Relaxed structures from a DFT study of CH3CH2O adsorbed on Rh(111) precovered with 1.9 (Cp) per nm²

They can include metastable forms and reference structures, such as a clean host or a free molecule. Learned potentials proposed many of the starting structures, and made any amorphous part.

A slab (C17H20ORh100), relaxed in rev-vdW-DF2 with the first 50 atoms held:
138
Lattice="13.4753 0 0 -6.7377 11.67 0 0 0 25" pbc="T T F"
Rh 0 1.556 6
Rh 2.695 1.556 6
Rh 5.39 1.556 6
Rh 8.085 1.556 6
Rh 10.78 1.556 6
Rh -1.347 3.89 6
Rh 1.348 3.89 6
Rh 4.043 3.89 6
Rh 6.738 3.89 6
Rh 9.433 3.89 6
Rh -2.695 6.224 6
Rh 0 6.224 6
Rh 2.695 6.224 6
Rh 5.39 6.224 6
Rh 8.085 6.224 6
Rh -4.043 8.558 6
Rh -1.347 8.558 6
Rh 1.348 8.558 6
Rh 4.043 8.558 6
Rh 6.738 8.558 6
Rh -5.39 10.892 6
Rh -2.695 10.892 6
Rh 0 10.892 6
Rh 2.695 10.892 6
Rh 5.39 10.892 6
Rh 1.348 0.778 8.2
Rh 4.043 0.778 8.2
Rh 6.738 0.778 8.2
Rh 9.433 0.778 8.2
Rh 12.128 0.778 8.2
Rh 0 3.112 8.2
Rh 2.695 3.112 8.2
Rh 5.39 3.112 8.2
Rh 8.085 3.112 8.2
Rh 10.78 3.112 8.2
Rh -1.347 5.446 8.2
Rh 1.348 5.446 8.2
Rh 4.043 5.446 8.2
Rh 6.738 5.446 8.2
Rh 9.433 5.446 8.2
Rh -2.695 7.78 8.2
Rh 0 7.78 8.2
Rh 2.695 7.78 8.2
Rh 5.39 7.78 8.2
Rh 8.085 7.78 8.2
Rh -4.043 10.114 8.2
Rh -1.347 10.114 8.2
Rh 1.348 10.114 8.2
Rh 4.043 10.114 8.2
Rh 6.738 10.114 8.2
Rh 0.002 4.667 10.346
Rh 5.38 0.004 10.382
Rh 1.347 2.327 10.356
Rh 4.044 2.341 10.361
Rh 6.744 2.341 10.382
Rh 9.439 2.326 10.36
Rh 12.122 2.327 10.366
Rh -2.674 4.659 10.394
Rh 2.682 4.652 10.406
Rh 5.388 4.664 10.373
Rh 8.08 4.657 10.38
Rh -1.351 7.014 10.36
Rh 1.356 7.007 10.352
Rh 4.057 7 10.375
Rh 6.726 6.993 10.37
Rh 9.423 7.006 10.378
Rh -5.38 9.32 10.369
Rh -2.698 9.337 10.371
Rh -0.008 9.339 10.361
Rh 5.392 9.347 10.374
Rh 2.695 9.351 10.376
Rh -4.027 11.66 10.373
Rh 1.353 11.659 10.378
Rh 4.045 11.666 10.371
Rh 6.735 11.659 10.379
Rh 0.03 1.526 12.487
Rh 5.385 1.543 12.513
Rh 2.703 1.56 12.516
Rh 8.075 1.568 12.509
Rh 9.45 3.883 12.521
Rh -2.703 6.201 12.51
Rh 2.668 6.25 12.511
Rh 8.095 6.23 12.508
Rh 0.007 6.272 12.501
Rh 4.037 8.541 12.507
Rh 1.337 8.558 12.519
Rh 6.736 8.552 12.508
Rh -5.398 10.89 12.502
Rh 0.014 10.899 12.51
Rh 10.776 1.566 12.587
Rh -1.338 3.919 12.586
Rh 1.324 3.898 12.594
Rh 4.017 3.88 12.595
Rh -1.34 8.554 12.599
Rh 6.744 3.879 12.703
Rh 5.381 6.238 12.702
Rh -4.05 8.54 12.706
Rh -2.691 10.908 12.709
Rh 2.681 10.888 12.71
Rh 5.406 10.887 12.7
O -0.014 3.681 14.232
C 10.792 1.027 14.631
C 4.49 4.172 14.638
C -1.825 8.825 14.641
C 9.613 0.14 14.703
C 11.973 0.141 14.692
C 5.844 3.583 14.7
C 6.819 4.639 14.737
C 4.682 5.637 14.699
C 6.091 5.926 14.735
C -3.187 8.25 14.703
C -4.148 9.319 14.738
C -2.002 10.292 14.705
C 3.315 10.442 14.741
C 4.794 10.442 14.735
C -3.407 10.598 14.74
H 0.099 5.674 14.852
H 8.646 0.484 15.074
H 12.942 0.489 15.055
H 6.023 2.571 15.066
H 7.825 4.539 15.147
H 3.907 6.311 15.068
H 6.526 6.839 15.145
H -3.376 7.241 15.076
H -5.157 9.233 15.144
H 5.375 9.616 15.148
H -1.22 10.958 15.075
H -3.832 11.518 15.143
H 10.796 1.985 15.162
H 3.662 3.703 15.181
H -1.004 8.35 15.19
H 2.734 9.614 15.151
C -0.009 4.648 15.282
H -2.156 4.747 15.451
H 0.884 4.458 15.907
C -1.285 4.554 16.099
H -1.391 3.554 16.544
H -1.274 5.299 16.911

A slab (C17H20ORh100), relaxed in rev-vdW-DF2 with the first 50 atoms held:
138
Lattice="13.4753 0 0 -6.7377 11.67 0 0 0 25" pbc="T T F"
Rh 0 1.556 6
Rh 2.695 1.556 6
Rh 5.39 1.556 6
Rh 8.085 1.556 6
Rh 10.78 1.556 6
Rh -1.347 3.89 6
Rh 1.348 3.89 6
Rh 4.043 3.89 6
Rh 6.738 3.89 6
Rh 9.433 3.89 6
Rh -2.695 6.224 6
Rh 0 6.224 6
Rh 2.695 6.224 6
Rh 5.39 6.224 6
Rh 8.085 6.224 6
Rh -4.043 8.558 6
Rh -1.347 8.558 6
Rh 1.348 8.558 6
Rh 4.043 8.558 6
Rh 6.738 8.558 6
Rh -5.39 10.892 6
Rh -2.695 10.892 6
Rh 0 10.892 6
Rh 2.695 10.892 6
Rh 5.39 10.892 6
Rh 1.348 0.778 8.2
Rh 4.043 0.778 8.2
Rh 6.738 0.778 8.2
Rh 9.433 0.778 8.2
Rh 12.128 0.778 8.2
Rh 0 3.112 8.2
Rh 2.695 3.112 8.2
Rh 5.39 3.112 8.2
Rh 8.085 3.112 8.2
Rh 10.78 3.112 8.2
Rh -1.347 5.446 8.2
Rh 1.348 5.446 8.2
Rh 4.043 5.446 8.2
Rh 6.738 5.446 8.2
Rh 9.433 5.446 8.2
Rh -2.695 7.78 8.2
Rh 0 7.78 8.2
Rh 2.695 7.78 8.2
Rh 5.39 7.78 8.2
Rh 8.085 7.78 8.2
Rh -4.043 10.114 8.2
Rh -1.347 10.114 8.2
Rh 1.348 10.114 8.2
Rh 4.043 10.114 8.2
Rh 6.738 10.114 8.2
Rh 10.779 0.005 10.346
Rh 1.342 6.999 10.339
Rh 4.041 6.992 10.342
Rh 6.741 6.998 10.345
Rh 2.688 9.34 10.344
Rh 0.006 0.007 10.38
Rh 2.699 0.001 10.38
Rh 8.074 0.015 10.382
Rh -1.336 2.325 10.369
Rh 1.347 2.337 10.375
Rh 4.033 2.328 10.364
Rh 6.74 2.333 10.379
Rh 9.424 2.338 10.376
Rh 0.007 4.661 10.369
Rh 2.682 4.681 10.417
Rh 5.398 4.65 10.379
Rh 8.084 4.66 10.375
Rh 10.778 4.669 10.373
Rh -4.046 7.016 10.371
Rh -1.351 7.01 10.373
Rh -5.378 9.338 10.375
Rh -2.691 9.335 10.374
Rh 0.005 9.321 10.417
Rh 5.371 9.325 10.393
Rh -1.357 11.665 10.365
Rh 5.364 1.544 12.518
Rh 10.79 1.532 12.508
Rh -1.374 3.898 12.5
Rh 4.053 3.909 12.502
Rh -2.704 6.199 12.503
Rh -0.013 6.217 12.505
Rh 2.699 6.214 12.548
Rh 5.411 6.225 12.51
Rh 8.067 6.247 12.514
Rh 6.721 8.547 12.523
Rh -5.419 10.875 12.5
Rh 0.021 10.894 12.506
Rh 2.703 10.912 12.514
Rh 5.37 10.882 12.527
Rh 2.701 1.558 12.6
Rh 9.439 3.896 12.597
Rh 1.333 8.569 12.551
Rh 4.071 8.574 12.557
Rh -2.691 10.899 12.604
Rh -0.02 1.538 12.705
Rh 8.084 1.533 12.709
Rh 1.344 3.909 12.706
Rh 6.718 3.904 12.71
Rh -1.337 8.547 12.699
Rh -4.068 8.55 12.707
O 2.702 7.788 14.017
C 2.198 1.856 14.639
C 8.934 3.611 14.638
C -2.678 10.312 14.641
C 0.842 1.264 14.698
C 7.351 1.842 14.735
C 8.755 2.145 14.703
C -0.134 2.32 14.731
C 6.611 3.122 14.735
C 1.999 3.322 14.702
C 0.591 3.607 14.732
C 7.574 4.188 14.705
C -1.967 8.045 14.728
C -3.444 8.062 14.73
C -3.87 9.436 14.702
C -1.509 9.407 14.7
H 0.657 0.257 15.078
H 6.928 0.925 15.148
H 9.533 1.474 15.07
H -1.141 2.218 15.137
H 5.605 3.213 15.148
H 2.768 3.998 15.081
H 0.152 4.523 15.13
H 7.381 5.197 15.075
H -4.035 7.241 15.139
H -1.392 7.206 15.124
H -0.535 9.732 15.074
H -4.833 9.779 15.083
H 3.014 1.405 15.214
H 9.758 4.087 15.183
H -2.659 11.246 15.213
C 2.74 7.767 15.447
H 4.105 6.094 15.554
H 4.895 7.691 15.584
H 1.849 7.21 15.794
H 2.659 8.812 15.796
C 4.021 7.122 15.94
H 4.036 7.094 17.04

A slab (C17H20ORh100), relaxed in rev-vdW-DF2 with the first 50 atoms held:
138
Lattice="13.4753 0 0 -6.7377 11.67 0 0 0 25" pbc="T T F"
Rh 0 1.556 6
Rh 2.695 1.556 6
Rh 5.39 1.556 6
Rh 8.085 1.556 6
Rh 10.78 1.556 6
Rh -1.347 3.89 6
Rh 1.348 3.89 6
Rh 4.043 3.89 6
Rh 6.738 3.89 6
Rh 9.433 3.89 6
Rh -2.695 6.224 6
Rh 0 6.224 6
Rh 2.695 6.224 6
Rh 5.39 6.224 6
Rh 8.085 6.224 6
Rh -4.043 8.558 6
Rh -1.347 8.558 6
Rh 1.348 8.558 6
Rh 4.043 8.558 6
Rh 6.738 8.558 6
Rh -5.39 10.892 6
Rh -2.695 10.892 6
Rh 0 10.892 6
Rh 2.695 10.892 6
Rh 5.39 10.892 6
Rh 1.348 0.778 8.2
Rh 4.043 0.778 8.2
Rh 6.738 0.778 8.2
Rh 9.433 0.778 8.2
Rh 12.128 0.778 8.2
Rh 0 3.112 8.2
Rh 2.695 3.112 8.2
Rh 5.39 3.112 8.2
Rh 8.085 3.112 8.2
Rh 10.78 3.112 8.2
Rh -1.347 5.446 8.2
Rh 1.348 5.446 8.2
Rh 4.043 5.446 8.2
Rh 6.738 5.446 8.2
Rh 9.433 5.446 8.2
Rh -2.695 7.78 8.2
Rh 0 7.78 8.2
Rh 2.695 7.78 8.2
Rh 5.39 7.78 8.2
Rh 8.085 7.78 8.2
Rh -4.043 10.114 8.2
Rh -1.347 10.114 8.2
Rh 1.348 10.114 8.2
Rh 4.043 10.114 8.2
Rh 6.738 10.114 8.2
Rh 10.78 0 10.339
Rh -1.338 6.996 10.346
Rh 9.423 6.995 10.345
Rh -2.694 9.348 10.345
Rh 0.001 0.009 10.372
Rh 2.696 0.017 10.362
Rh 5.387 0.027 10.374
Rh 8.08 0.009 10.372
Rh -1.335 2.331 10.368
Rh 1.351 2.336 10.377
Rh 4.046 2.338 10.394
Rh 6.737 2.335 10.375
Rh 9.424 2.331 10.373
Rh -2.693 4.685 10.402
Rh 0.025 4.656 10.372
Rh 2.697 4.665 10.398
Rh 5.386 4.668 10.393
Rh 8.069 4.66 10.362
Rh 1.363 6.993 10.361
Rh 4.043 6.998 10.377
Rh 6.717 6.988 10.373
Rh -5.376 9.324 10.399
Rh -0.017 9.331 10.401
Rh 2.705 9.329 10.369
Rh 5.384 9.329 10.371
Rh 10.779 1.535 12.508
Rh -1.367 3.902 12.507
Rh 4.042 3.893 12.497
Rh 9.458 3.903 12.513
Rh 0.017 6.226 12.51
Rh 8.074 6.211 12.513
Rh 1.325 8.576 12.51
Rh 6.758 8.571 12.509
Rh -5.396 10.864 12.512
Rh -2.707 10.911 12.514
Rh -0.004 10.869 12.51
Rh 2.712 10.904 12.507
Rh 5.37 10.904 12.512
Rh 2.683 1.535 12.603
Rh 6.76 3.896 12.605
Rh -2.697 6.193 12.557
Rh 2.679 6.244 12.609
Rh -4.07 8.576 12.56
Rh -1.321 8.572 12.557
Rh -0.027 1.533 12.693
Rh 5.391 1.548 12.711
Rh 8.115 1.547 12.692
Rh 1.337 3.894 12.713
Rh 5.396 6.233 12.708
Rh 4.035 8.594 12.692
O -2.703 7.774 13.999
C 2.155 1.785 14.642
C 6.813 3.312 14.642
C 3.167 6.58 14.645
C 7.532 1.048 14.726
C 6.055 1.059 14.733
C 0.791 1.215 14.695
C -0.168 2.285 14.728
C 5.626 2.431 14.704
C 7.984 2.412 14.695
C 1.978 3.253 14.705
C 0.573 3.561 14.734
C 4.527 6 14.705
C 5.495 7.062 14.73
C 3.353 8.046 14.696
C 4.76 8.343 14.725
H 0.596 0.204 15.058
H 5.467 0.237 15.145
H 8.112 0.21 15.114
H -1.184 2.197 15.115
H 8.958 2.744 15.059
H 4.671 2.767 15.105
H 2.744 3.915 15.108
H 0.147 4.48 15.141
H 4.718 5.005 15.108
H 6.505 6.973 15.136
H 2.575 8.719 15.059
H 5.191 9.267 15.112
H 2.955 1.301 15.214
H 6.836 4.249 15.211
H 2.347 6.128 15.215
C -2.714 7.775 15.432
H -1.633 9.628 15.636
H -3.411 9.814 15.579
H -1.872 7.144 15.768
H -3.658 7.302 15.755
C -2.588 9.189 15.963
H -2.623 9.188 17.063

A slab (C17H20ORh100), relaxed in rev-vdW-DF2 with the first 50 atoms held:
138
Lattice="13.4753 0 0 -6.7377 11.67 0 0 0 25" pbc="T T F"
Rh 0 1.556 6
Rh 2.695 1.556 6
Rh 5.39 1.556 6
Rh 8.085 1.556 6
Rh 10.78 1.556 6
Rh -1.347 3.89 6
Rh 1.348 3.89 6
Rh 4.043 3.89 6
Rh 6.738 3.89 6
Rh 9.433 3.89 6
Rh -2.695 6.224 6
Rh 0 6.224 6
Rh 2.695 6.224 6
Rh 5.39 6.224 6
Rh 8.085 6.224 6
Rh -4.043 8.558 6
Rh -1.347 8.558 6
Rh 1.348 8.558 6
Rh 4.043 8.558 6
Rh 6.738 8.558 6
Rh -5.39 10.892 6
Rh -2.695 10.892 6
Rh 0 10.892 6
Rh 2.695 10.892 6
Rh 5.39 10.892 6
Rh 1.348 0.778 8.2
Rh 4.043 0.778 8.2
Rh 6.738 0.778 8.2
Rh 9.433 0.778 8.2
Rh 12.128 0.778 8.2
Rh 0 3.112 8.2
Rh 2.695 3.112 8.2
Rh 5.39 3.112 8.2
Rh 8.085 3.112 8.2
Rh 10.78 3.112 8.2
Rh -1.347 5.446 8.2
Rh 1.348 5.446 8.2
Rh 4.043 5.446 8.2
Rh 6.738 5.446 8.2
Rh 9.433 5.446 8.2
Rh -2.695 7.78 8.2
Rh 0 7.78 8.2
Rh 2.695 7.78 8.2
Rh 5.39 7.78 8.2
Rh 8.085 7.78 8.2
Rh -4.043 10.114 8.2
Rh -1.347 10.114 8.2
Rh 1.348 10.114 8.2
Rh 4.043 10.114 8.2
Rh 6.738 10.114 8.2
Rh -0.001 0.006 10.37
Rh 2.7 0.007 10.353
Rh 8.086 0.001 10.371
Rh -1.338 2.322 10.381
Rh 1.337 2.333 10.39
Rh 4.046 2.343 10.376
Rh 6.752 2.333 10.372
Rh 9.423 2.337 10.378
Rh -2.695 4.676 10.376
Rh 0.007 4.666 10.357
Rh 2.697 4.665 10.367
Rh 5.375 4.66 10.373
Rh 8.079 4.679 10.37
Rh -4.041 6.998 10.372
Rh -1.352 6.992 10.383
Rh 1.36 7.003 10.375
Rh 4.028 6.995 10.379
Rh 6.743 6.984 10.376
Rh -5.383 9.329 10.36
Rh -2.698 9.328 10.361
Rh -0.004 9.338 10.369
Rh 2.694 9.349 10.372
Rh 5.393 9.328 10.356
Rh -1.338 11.666 10.363
Rh 4.031 11.666 10.373
Rh 2.701 1.521 12.506
Rh 5.373 1.561 12.507
Rh 10.79 1.574 12.506
Rh -1.346 3.899 12.509
Rh 6.733 3.893 12.511
Rh 9.426 3.883 12.504
Rh -0.013 6.235 12.509
Rh 5.402 6.237 12.508
Rh 1.354 8.545 12.509
Rh -1.332 8.575 12.512
Rh 4.052 8.572 12.52
Rh 6.716 8.573 12.507
Rh -5.376 10.887 12.509
Rh -2.694 10.889 12.519
Rh 5.398 10.874 12.519
Rh -0.012 1.552 12.644
Rh 1.34 3.896 12.566
Rh -4.044 8.58 12.603
Rh -0.02 10.883 12.606
Rh 8.077 1.574 12.699
Rh 4.05 3.88 12.696
Rh -2.68 6.226 12.7
Rh 2.695 6.239 12.708
Rh 8.069 6.228 12.704
Rh 2.702 10.885 12.7
O -0.28 1.647 14.62
C 1.783 4.127 14.623
C -4.036 8.011 14.641
C 0.465 11.177 14.641
C 9.524 0.004 14.733
C 7.377 0.974 14.697
C 8.781 1.281 14.732
C 3.14 3.55 14.687
C 4.104 4.616 14.74
C 1.959 5.589 14.701
C -3.301 5.752 14.734
C 8.696 5.756 14.734
C 3.363 5.896 14.746
C -2.858 7.12 14.701
C 8.257 7.125 14.702
C 1.827 10.605 14.704
H 5.924 11.308 14.835
H 3.323 2.534 15.043
H -5.056 11.432 14.975
H 6.593 1.638 15.067
H 9.21 2.199 15.14
H 0.939 3.614 15.099
H -2.717 4.922 15.136
H 8.112 4.929 15.142
H 1.172 6.255 15.062
H -1.889 7.459 15.072
H 7.29 7.471 15.074
H 2.021 9.599 15.078
H 3.792 11.588 15.142
H 5.108 4.525 15.158
H 3.785 6.812 15.164
H -4.034 8.96 15.19
H -0.356 10.702 15.189
C 13.155 0.481 15.398
C 1.056 0.015 15.854
H 12.516 0.691 16.282
H 1.567 0.812 16.417
H -5.762 10.791 16.494
